DFT results

Ca1 Cu4 Sn2 [I4/mcm, tetragonal], (3 1 0) surface plane
functional: RPBE
adsorption energy of O by RPBE: -1.04 eV
adsorption energy of CO by RPBE: -1.13 eV
adsorption energy of O less that of CO by RPBE: 0.09 eV

Hg1 In4 Te3 [P2/c, monoclinic]
functional: hybrid DFT (HSE06)
theoretical band gap: 0.00 eV

Ga3 Sb3 Ti10 [P-62m, hexagonal]
functional: DFT (r2SCAN)
shear modulus: 63 GPa
Young's modulus: 161 GPa

CuHg2AlS4 [I-4]
functional: DD-r2SCANH with spin-orbit coupling
theoretical band gap: 1.30 eV

6H-SiC [P63mc], B on Si's site
functional: derived from HSE06, and from the study of a defect (r2SCAN, against HSE06's band edges, with one trapped carrier's self-interaction removed)
distance of the dopant's acceptor level from the nearer band edge: 0.42 eV

ScNbP [Pnma], interstitial Cu
functional: DFT (r2SCAN)
remark: with a doubt in its output
binding energy of one added Cu atom: -2.63 eV

Cl1 Cr1 Te1 [Pmmn, orthorhombic]
functional: r2SCAN+rVV10
density: 4.87 g/cm³
energy above competing phases: 41 meV/atom
cohesive energy: 3.44 eV/atom
states at Fermi level: 0.21 per eV per atom

Ga3 N20 Ni1 O56 [P1, triclinic], (0 1 1) surface plane
functional: r2SCAN+rVV10
remark: perhaps lowered by a distortion
surface energy: 0.30 J/m2

Ag2 Cu1 Sb1 Te4 [I-42m, tetragonal], point defect Si_i
functional: r2SCAN+rVV10
volume that one added Si atom takes up: -4.6 Å³
change of the cell's net moment with one Si atom added: 0.00 μB

Ge2 Sc1 [Cmcm, orthorhombic]
functional: DFT (r2SCAN)
formation energy: -0.58 eV/atom

Li4F3 [R-3m]
functional: DFT (r2SCAN)
volume: 9.6 Å³/atom

CuMn2O5 [C2/c]
functional: r2SCAN+U+rVV10
largest atomic moment: 2.55 μB
magnetisation: 0.76 T
lead of parallel spins over the best other order: -54 meV per magnetic atom

As1 Ga1, (1 1 0) surface plane
functional: HSE06, as a correction to r2SCAN
ionisation energy by HSE06: 5.29 eV
electron affinity by HSE06: 3.95 eV
lab value: ionisation energy 5.49 eV ((110) face, photothreshold), electron affinity 4.07 eV (single crystal, (110) face, photoelectric threshold minus gap)

Al2 Ge1 Te1 [I-42d, tetragonal], (1 1 0) surface plane
functional: HSE06, as a correction to r2SCAN+rVV10
ionisation energy by HSE06: 5.19 eV
electron affinity by HSE06 at the most stable face: 3.63 eV

Mn6 N1 [C2/m, monoclinic], (1 3 1) surface plane
functional: DFT (r2SCAN)
adsorption energy of O by r2SCAN: -1.62 eV
adsorption energy of C by r2SCAN: 0.96 eV
adsorption energy of C less that of O by r2SCAN: 2.59 eV

As1 Li1 O6 W1 [Pna21, orthorhombic]
functional: DFT (r2SCAN)
depth of the self-trapped hole's level: 2.12 eV
hole self-trapping energy: 0.819 eV